Calculated properties

Q: What does r²SCAN with half a core hole give for an O atom (of a hydroxyl; neighbours Zn at 2.05 Å (which has 4 O), In at 2.10 Å (6 O), In at 2.54 Å (6 O); H at 0.971 Å; 0.97 Å from the defect) at interstitial H (charge +1; as a hydroxyl; nearest metals Zn at 2.2 Å, Zn at 2.5 Å, In at 2.6 Å, In at 2.7 Å and Ga at 2.9 Å) in amorphous multicomponent oxide with In, Ga and Zn cations in a mole ratio of 5:1:6 (1 eV broadening, energy scale calibrated to ZnO's measured peak) (remark: such values missed their lab check; a learned potential made the glass)?
A: The onset of the O K-edge absorption (where the cross-section reaches 0.25 Mb) is 533.53 eV, the centroid of the O K-edge absorption (over 528 to 548 eV) is 539.66 eV, the peak energy of the O K-edge absorption (1st of 2 peaks) is 535.7 eV and the peak energy of the O K-edge absorption (2nd of 2 peaks) is 540.4 eV.

Q: What does r²SCAN with half a core hole give for an O atom (neighbours Ga at 1.88 Å (which has 5 O), Zn at 2.00 Å (5 O), In at 2.10 Å (5 O), In at 2.17 Å (5 O)) in non-crystalline InGaZnO4 (defect-free, quenched sample 1, 1 eV broadening, energy scale calibrated to ZnO's measured peak) (remark: such values missed their lab check; a learned potential made the glass)?
A: The onset of the O K-edge absorption (where the cross-section reaches 0.25 Mb) is 532.40 eV, the centroid of the O K-edge absorption (over 528 to 548 eV) is 539.30 eV, the peak energy of the O K-edge absorption (1st of 2 peaks) is 533.6 eV and the peak energy of the O K-edge absorption (2nd of 2 peaks) is 538.9 eV.

Task: estimate the r²SCAN with a full core hole result for an O atom (of a hydroxyl; neighbours In at 2.09 Å (which has 6 O), In at 2.15 Å (6 O); H at 1.002 Å; 1.0 Å from the defect) at interstitial H (charge +1; as a hydroxyl; nearest metals In at 2.5 Å, In at 2.5 Å, In at 3.0 Å, In at 3.0 Å and In at 3.0 Å) in amorphous multicomponent oxide with In, Ga and Zn cations in a mole ratio of 5:1:3 (1 eV broadening, energy scale calibrated to ZnO's measured peak) (remark: such values missed their lab check; a learned potential made the glass).
Answer: onset of the O K-edge absorption (where the cross-section reaches 0.25 Mb) 532.85 eV, centroid of the O K-edge absorption (over 528 to 548 eV) 539.22 eV, peak energy of the O K-edge absorption (1st of 3 peaks) 535.0 eV, peak energy of the O K-edge absorption (2nd of 3 peaks) 537.5 eV and peak energy of the O K-edge absorption (3rd of 3 peaks) 539.7 eV

Task: estimate the r²SCAN with half a core hole result for an O atom (neighbours Ga at 1.91 Å (which has 4 O), Ga at 1.95 Å (5 O), Zn at 2.20 Å (5 O), In at 2.33 Å (6 O)) in amorphous multicomponent oxide with In, Ga and Zn cations in a mole ratio of 1:3:2 (defect-free, quenched sample 1, 1 eV broadening, energy scale calibrated to ZnO's measured peak) (remark: such values missed their lab check; a learned potential made the glass).
Answer: onset of the O K-edge absorption (where the cross-section reaches 0.25 Mb) 532.31 eV, centroid of the O K-edge absorption (over 528 to 548 eV) 538.64 eV, peak energy of the O K-edge absorption (1st of 4 peaks) 534.7 eV, peak energy of the O K-edge absorption (2nd of 4 peaks) 537.1 eV, peak energy of the O K-edge absorption (3rd of 4 peaks) 539.8 eV and peak energy of the O K-edge absorption (4th of 4 peaks) 545.6 eV

Q: What does LAK with a full core hole on r²SCAN geometries give for an O atom (of a hydroxyl; neighbours In at 2.27 Å (which has 6 O), In at 2.28 Å (6 O), In at 2.62 Å (6 O); H at 0.972 Å; 0.97 Å from the defect) at interstitial H (charge +1; as a hydroxyl; nearest metals In at 2.6 Å, In at 2.6 Å, In at 3.0 Å, Ga at 3.2 Å and In at 3.8 Å) in amorphous In-Ga-Zn oxide (In:Ga:Zn = 3:1:1) (1 eV broadening, energy scale calibrated to ZnO's measured peak) (remark: such values missed their lab check; a learned potential made the glass)?
A: The onset of the O K-edge absorption (where the cross-section reaches 0.25 Mb) is 533.00 eV, the centroid of the O K-edge absorption (over 528 to 548 eV) is 538.70 eV, the peak energy of the O K-edge absorption (1st of 2 peaks) is 535.0 eV and the peak energy of the O K-edge absorption (2nd of 2 peaks) is 538.8 eV.

Task: estimate the LAK with a full core hole on r²SCAN geometries result for an O atom (neighbours In at 2.08 Å (which has 5 O), In at 2.11 Å (6 O), In at 2.15 Å (5 O)) in amorphous In-Ga-Zn oxide (In:Ga:Zn = 4:2:3) (defect-free, quenched sample 2, 1 eV broadening, energy scale calibrated to ZnO's measured peak) (remark: such values missed their lab check; a learned potential made the glass).
Answer: onset of the O K-edge absorption (where the cross-section reaches 0.25 Mb) 531.05 eV, centroid of the O K-edge absorption (over 528 to 548 eV) 538.41 eV, peak energy of the O K-edge absorption (1st of 4 peaks) 532.5 eV, peak energy of the O K-edge absorption (2nd of 4 peaks) 535.2 eV, peak energy of the O K-edge absorption (3rd of 4 peaks) 539.5 eV and peak energy of the O K-edge absorption (4th of 4 peaks) 545.1 eV

Task: estimate the r²SCAN with a full core hole result for an O atom (neighbours In at 2.11 Å (which has 6 O), In at 2.16 Å (6 O), In at 2.27 Å (6 O), In at 2.39 Å (6 O)) in amorphous multicomponent oxide with In, Ga and Zn cations in a mole ratio of 2:2:1 (defect-free, quenched sample 3, 1 eV broadening, energy scale calibrated to ZnO's measured peak) (remark: such values missed their lab check; a learned potential made the glass).
Answer: onset of the O K-edge absorption (where the cross-section reaches 0.25 Mb) 531.38 eV, centroid of the O K-edge absorption (over 528 to 548 eV) 538.34 eV, peak energy of the O K-edge absorption (1st of 3 peaks) 532.7 eV, peak energy of the O K-edge absorption (2nd of 3 peaks) 538.3 eV and peak energy of the O K-edge absorption (3rd of 3 peaks) 544.0 eV

Task: estimate the LAK with a full core hole on r²SCAN geometries result for an O atom (neighbours In at 2.14 Å (which has 6 O), In at 2.21 Å (6 O), In at 2.31 Å (6 O), In at 2.31 Å (6 O)) in amorphous In2O3 (defect-free, quenched sample 3, 1 eV broadening, energy scale calibrated to ZnO's measured peak) (remark: such values missed their lab check; a learned potential made the glass).
Answer: onset of the O K-edge absorption (where the cross-section reaches 0.25 Mb) 531.25 eV, centroid of the O K-edge absorption (over 528 to 548 eV) 538.15 eV, peak energy of the O K-edge absorption (1st of 2 peaks) 533.0 eV and peak energy of the O K-edge absorption (2nd of 2 peaks) 537.4 eV

Task: estimate the LAK with a full core hole on r²SCAN geometries result for an O atom (neighbours Ga at 1.88 Å (which has 4 O), Zn at 1.92 Å (4 O), Zn at 1.95 Å (4 O)) in amorphous multicomponent oxide with In, Ga and Zn cations in a mole ratio of 1:2:1 (defect-free, quenched sample 4, 1 eV broadening, energy scale calibrated to ZnO's measured peak) (remark: such values missed their lab check; a learned potential made the glass).
Answer: onset of the O K-edge absorption (where the cross-section reaches 0.25 Mb) 531.85 eV, centroid of the O K-edge absorption (over 528 to 548 eV) 538.69 eV, peak energy of the O K-edge absorption (1st of 2 peaks) 533.5 eV and peak energy of the O K-edge absorption (2nd of 2 peaks) 539.7 eV

Q: What does LAK with a full core hole on r²SCAN geometries give for an O atom (neighbours Zn at 1.92 Å (which has 4 O), Zn at 1.94 Å (5 O), In at 2.08 Å (5 O)) in amorphous multicomponent oxide with In, Ga and Zn cations in a mole ratio of 1:3:6 (defect-free, quenched sample 2, 1 eV broadening, energy scale calibrated to ZnO's measured peak) (remark: such values missed their lab check; a learned potential made the glass)?
A: The onset of the O K-edge absorption (where the cross-section reaches 0.25 Mb) is 531.47 eV, the centroid of the O K-edge absorption (over 528 to 548 eV) is 538.12 eV, the peak energy of the O K-edge absorption (1st of 2 peaks) is 534.9 eV and the peak energy of the O K-edge absorption (2nd of 2 peaks) is 541.1 eV.

Task: estimate the r²SCAN with half a core hole result for an O atom (neighbours In at 2.05 Å (which has 4 O), Zn at 2.12 Å (4 O), Zn at 2.14 Å (5 O), Zn at 2.19 Å (5 O); 2.74 Å from the defect) at an O vacancy (charge 0; the missing O was bonded to 1 In and 3 Zn; nearest metals In at 1.7 Å, Zn at 1.8 Å, Zn at 1.9 Å, Zn at 2.3 Å and Zn at 3.4 Å) in amorphous In-Zn oxide (In:Zn = 1:3) (1 eV broadening, energy scale calibrated to ZnO's measured peak) (remark: such values missed their lab check; a learned potential made the glass).
Answer: onset of the O K-edge absorption (where the cross-section reaches 0.25 Mb) 530.61 eV, centroid of the O K-edge absorption (over 528 to 548 eV) 537.94 eV, peak energy of the O K-edge absorption (1st of 2 peaks) 534.9 eV and peak energy of the O K-edge absorption (2nd of 2 peaks) 536.6 eV

Task: estimate the LAK with a full core hole on r²SCAN geometries result for an O atom (neighbours Ga at 1.86 Å (which has 5 O), Ga at 1.88 Å (6 O), In at 2.07 Å (4 O); 3.52 Å from the defect) at an O vacancy (charge 0; the missing O was bonded to 1 In and 3 Ga; nearest metals In at 1.5 Å, Ga at 1.6 Å, Ga at 2.7 Å, Ga at 2.7 Å and Ga at 3.1 Å) in amorphous In-Ga oxide (In:Ga = 1:1) (1 eV broadening, energy scale calibrated to ZnO's measured peak) (remark: such values missed their lab check; a learned potential made the glass; includes a lasting rearrangement of the glass).
Answer: onset of the O K-edge absorption (where the cross-section reaches 0.25 Mb) 532.33 eV, centroid of the O K-edge absorption (over 528 to 548 eV) 539.23 eV, peak energy of the O K-edge absorption (1st of 4 peaks) 533.9 eV, peak energy of the O K-edge absorption (2nd of 4 peaks) 535.3 eV, peak energy of the O K-edge absorption (3rd of 4 peaks) 539.2 eV and peak energy of the O K-edge absorption (4th of 4 peaks) 541.9 eV